First-principles data

DFT-r2SCAN gives CoCrS3 (space group P21/m) an electron density of states mass of 1.3 m_e, an effective density of conduction states at 300 K of 3.7e+19 per cm³, a distance to the next conduction band of its spin of 0.54 eV, a distance to the conduction bottom of the other spin of 0.32 eV, a hole mass of 1.3 m_e and a hole density of states mass of 1.5 m_e.
r2SCAN+rVV10 predicts that Ce3LaRb4S8 (space group R-3m) has an electron density of states mass of 2.2 m_e, an effective density of conduction states at 300 K of 8e+19 per cm³, a distance to the next conduction band of its spin of 0.00 eV, a distance to the conduction bottom of the other spin of 0.11 eV, a hole density of states mass of 23 m_e and an effective density of valence states at 300 K of 2.8e+21 per cm³.
DFT-r2SCAN predicts that O4PPbRb (space group P21/m) has an electron density of states mass of 2.8 m_e, an effective density of conduction states at 300 K of 1.2e+20 per cm³, a distance to the next conduction band of 0.10 eV, a hole mass of 3.4 m_e, a hole density of states mass of 6.6 m_e and an effective density of valence states at 300 K of 4.3e+20 per cm³.
r2SCAN+U gives orthorhombic F3H4MnN an electron density of states mass of 0.51 m_e, an effective density of conduction states at 300 K of 9.2e+18 per cm³, a distance to the next conduction band of its spin of 1.44 eV, a hole mass of 8.7 m_e, a hole density of states mass of 18 m_e and an effective density of valence states at 300 K of 2e+21 per cm³.
DFT-r2SCAN predicts that Al6O11Sr2 (space group Pnnm) has an electron density of states mass of 0.44 m_e, an effective density of conduction states at 300 K of 7.4e+18 per cm³, a distance to the next conduction band of 0.26 eV, a hole mass of 13 m_e, a hole density of states mass of 11 m_e and an effective density of valence states at 300 K of 8.8e+20 per cm³.
DFT-r2SCAN gives AcCs3O8Ta2 (space group P-3m1) an electron density of states mass of 0.45 m_e, an effective density of conduction states at 300 K of 7.6e+18 per cm³, a distance to the next conduction band of 0.36 eV, a hole mass of 8.3 m_e, a hole density of states mass of 15 m_e and an effective density of valence states at 300 K of 1.4e+21 per cm³.
DFT-r2SCAN gives Na4S5U (space group I4/m) an electron density of states mass of 36 m_e, an effective density of conduction states at 300 K of 5.4e+21 per cm³, a distance to the next conduction band of 0.09 eV, a hole mass of 5.8 m_e, a hole density of states mass of 9.0 m_e and an effective density of valence states at 300 K of 6.8e+20 per cm³.
DFT-r2SCAN gives AgPdRhO4 (space group Imma) an electron density of states mass of 0.68 m_e, an effective density of conduction states at 300 K of 1.4e+19 per cm³, a distance to the next conduction band of 0.46 eV, a hole mass of 2.1 m_e, a hole density of states mass of 4.3 m_e and an effective density of valence states at 300 K of 2.3e+20 per cm³.